Calculated properties

TiVSnS$_{6}$ [R3], 2D sheet, 1L by rev-vdW-DF2 => density of states within about 0.2 eV of the Fermi level 0.304 states/eV per atom
CaPd$_{4}$In$_{2}$, (100) thin film, ≈12-Å-thick layer with the outermost Ca substituted by Ba, indices in the ordered crystal's lattice basis by GGA-PBEsol => density of states within about 0.2 eV of the Fermi level 0.399 states/eV per atom
body-centered cubic Au, (311) surface plane, 12.2 Å thick layer by HSE => density of states within about 0.2 eV of the Fermi level 0.234 states/eV per atom
Sc$_{2}$PtSn [P2$_{1}$/m] by r2SCAN+SOC => density of states within about 0.2 eV of the Fermi level 0.215 states/eV per atom
Mo2CoNi2Si4 [P-3m1], (11-20) surface, 5.6 Å film by GGA-PBEsol => density of states within about 0.2 eV of the Fermi level 0.865 states/eV per atom
BaAgCuSb$_{2}$ [P4/nmm], (100) surface plane, 9.4 Å thick layer by r²SCAN => density of states within about 0.2 eV of the Fermi level 0.429 states/eV per atom
WCr [P4/nmm], (001) surface plane, 18.0 Å thick layer by MS-PBEl => density of states within about 0.2 eV of the Fermi level 0.854 states/eV per atom
Zr2WVC4 [R3m], (11-20) surface, 7.9 Å film by GGA-PBEsol => density of states within about 0.2 eV of the Fermi level 0.405 states/eV per atom
TiNiZnIn [F-43m] by LDA => density of states within about 0.2 eV of the Fermi level 0.545 states/eV per atom, mean Fermi velocity 3.743 10⁵ m/s
Y$_{2}$NiSi$_{2}$ [C2/m], (010) surface plane, 8.3 Å thick layer by LDA => density of states within about 0.2 eV of the Fermi level 0.869 states/eV per atom
Sc$_{5}$CoAg$_{4}$ [P4/mmm], (110) surface plane, 6.9 Å thick layer by LDA => density of states within about 0.2 eV of the Fermi level 1.031 states/eV per atom, largest spin moment on one atom 0.004 μB
NiV$_{2}$S$_{4}$ [C2/m], (001) surface plane, 5.2 Å thick layer by AM05 => density of states within about 0.2 eV of the Fermi level 0.816 states/eV per atom
Cs$_{2}$TcBr$_{6}$ [Fm-3m], (110) surface plane, 7.4 Å thick layer by GGA-PBEsol => density of states within about 0.2 eV of the Fermi level 1.520 states/eV per atom
Ru5GeSi4 [P4/mmm] by GGA-PBEsol => density of states within about 0.2 eV of the Fermi level 0.100 states/eV per atom, shear modulus (Hill average) 112.5 GPa, Young's modulus (Hill average) 296.2 GPa, elastic constant C11 509.8 GPa, elastic constant C12 151.1 GPa, elastic constant C13 151.2 GPa
RuNiSi [Pnma], (001) surface plane, 10.4 Å thick layer by r2SCAN+rVV10 => density of states within about 0.2 eV of the Fermi level 0.882 states/eV per atom
MgHf2Ni2, (100) film, about 7 Å thick (on the ordered crystal's own axes), with Sc for the outermost Hf by HSE => density of states within about 0.2 eV of the Fermi level 0.540 states/eV per atom
CoPtSe$_{4}$ [P2/m], 2D sheet, 1L by optPBE-vdW => density of states within about 0.2 eV of the Fermi level 0.876 states/eV per atom
LaIrIn$_{2}$ [Cmcm], (001) surface plane, 8.1 Å thick layer by GGA-PBEsol => density of states within about 0.2 eV of the Fermi level 0.728 states/eV per atom
NbW [Amm2], (010) surface plane, 9.6 Å thick layer by r²SCAN => density of states within about 0.2 eV of the Fermi level 0.971 states/eV per atom
SrCuP [P-6m2] by r²SCAN => density of states within about 0.2 eV of the Fermi level 0.192 states/eV per atom, mean Fermi velocity 3.269 10⁵ m/s
Ca$_{6}$PdBi$_{2}$ [P-62m] by GGA-PBEsol => density of states within about 0.2 eV of the Fermi level 0.713 states/eV per atom, shear modulus (Hill average) 19.94 GPa, Young's modulus (Hill average) 50.67 GPa, elastic constant C11 62.93 GPa, elastic constant C12 24.30 GPa, elastic constant C13 24.33 GPa
rock-salt InAs [Fm-3m], (001) surface plane, 11.3 Å thick layer by PBEsol+D3(BJ) (remark: doubtful) => density of states within about 0.2 eV of the Fermi level 0.531 states/eV per atom
Ca2CuO3 [Immm], (100) surface, 8.1 Å film by r²SCAN => density of states within about 0.2 eV of the Fermi level 0.233 states/eV per atom
LuPtP [P-6m2] by r2SCAN+SOC => density of states within about 0.2 eV of the Fermi level 0.333 states/eV per atom, mean Fermi velocity 6.299 10⁵ m/s